DFT results

r2SCAN predicts that Zn2CoMn9N12 in P3m1, no. 156 has a bulk modulus B of 159 GPa.
r²SCANh gives Bi2Ti2O7 in P212121 a mean atomic volume of 12.9 A^3/atom.
r2SCAN gives Zn5SeS4 in I-4m2, no. 119 a net magnetization of 0.00 μB per atom.
r²SCAN+rVV10 predicts that Na3Nb3MoTe8 in P63/mmc, no. 194 has a bulk modulus B of 47 GPa.
r²SCAN+U+rVV10 gives VOF4 in P21/m, no. 11 a crystallographic density D_x of 3.02 g/cm3 and a ΔE vs. competing phases of 77 meV per atom.
r2SCAN gives Ti4N5(100) surface in I4/m, no. 87 a work function Φ of 4.30 eV.
r2SCAN predicts that the (10-10) surface of RbAg3Au2 in P6/mmm has a work function Φ of 2.51 eV.
Boltzmann equation in the hybrid HSE06 gives YNb3O6 in P63/mcm, no. 193 a κ_C/(κ_P + κ_C) at 300 K (phonon BTE, HSE06) of 1.03 %, a lattice thermal conductivity anisotropy ratio κ_max/κ_min at 300 K (BTE, HSE06) of 3.11, a smallest eigenvalue of κ_lat (HSE06, phonon BTE, T = 300 K) of 12.09 W m-1 K-1, an average phonon broadening relative to mode frequency at 300 K from the BTE with the HSE06 hybrid functional of 0.41 % and an average lattice thermal conductivity at 300 K (HSE06) of 29.1 W m-1 K-1.
AMSET without the carriers' screening of phonons (r²SCAN's bands fitted to HSE06's, with spin-orbit coupling) predicts that Ba3BiN in R-3m, no. 166 (temperature: 600, bands: hse06, carriers: holes, doping: 19) has a S (AMSET, p = 10¹⁹ cm⁻³, T = 600 K) of 258 μV K⁻¹, an AMSET-calculated p-type power factor maximized over carrier concentration at 600 K of 4.3 μW/(cm K²), a peak thermoelectric power factor (PF) for holes along the most favorable axis calculated with AMSET at 600 K of 5.3 μW/(cm K²), an AMSET peak σS² along the most favorable axis divided by σS² along the least favorable axis at equal p-type doping and 600 K of 2.2 and a ZT_max (p-type, T = 600 K, κ_ph assumed) of 0.23.
r²SCAN, from the optical spectrum gives MnPtGe in F-43m, no. 216 an intraband plasma energy ħω_p of 5.99 eV.
B3LYP gives Li5Al3B2Te10 in I-4, no. 82 a computed energy gap of 3.25 eV.
HSEsol gives CsHgScSe3 in Cmcm, no. 63 a computed energy gap of 2.23 eV.